Computed values

band alignment in DD-RSH-CAM (as a correction to r²SCAN+rVV10) predicts that trigonal SrCd2Br6 (0001) in No. 162 (against: CdTe) has a DD-RSH-CAM conduction band offset relative to CdTe of 0.68 eV, a hole injection barrier from CdTe (DD-RSH-CAM) of 3.05 eV and a DD-RSH-CAM limiting barrier height for carriers from CdTe of 0.68 eV.